Computed values

[HSE06] LuLiC2O6 (R-3), +0.8% axial strain in the [0001] direction: theoretical smallest direct gap = 7.098 eV
[PET-OMAD-S (machine-learned potential)] Al2In3As5 (I-4m2): bulk modulus = 58 GPa
[LDA] InSrClBr2 (P2_1/m), biaxial ε∥ = -1.2%, (001) plane: theoretical smallest direct gap = 2.779 eV
[PBEsol] Cu2Pt3 (P-3m1): elastic constant C33 = 350.6 GPa, elastic constant C44 = 42.37 GPa, Poisson's ratio (Hill average) = 0.354, longitudinal speed of sound in a polycrystal = 4.471 km/s, transverse speed of sound in a polycrystal = 2.125 km/s, elastic Debye temperature = 297.0 K
[PBEsol] Mg5SSe4 (I4/mmm), +0.75% biaxial strain in the (001) plane: static dielectric constant = 19
[WC] Au3Ni (P4/mmm): density of states within about 0.2 eV of the Fermi level = 0.624 states/eV per atom, mean Fermi velocity = 4.286 10⁵ m/s
[PET-MAD-S 1.6 (machine-learned potential)] Al3B2As5 (R3m) (remark: doubtful: the k-mesh, or the interpolation on it, may be too coarse): lattice thermal conductivity along the c axis at 300 K = 37.88 W/(m K)
[LDA] Ga2Cu2ScY (P-3m1): density of states within about 0.2 eV of the Fermi level = 0.507 states/eV per atom
[PBEsol] ZnV3 (Pm-3n), at the lattice parameters of V3Au: magnetic moment = 0.4 μB/atom
[AK13] Ac3LiNa2Sb3H3 (R32): electron effective mass = 0.33 m_e
[r2SCAN] Ga2AgLiTe4 (I-4), +2.4% axial strain in the [110] direction: theoretical smallest direct gap = 1.439 eV
[r²SCAN+SOC] RuHf2Mg3 (P4/mmm): theoretical band gap = 0.0 eV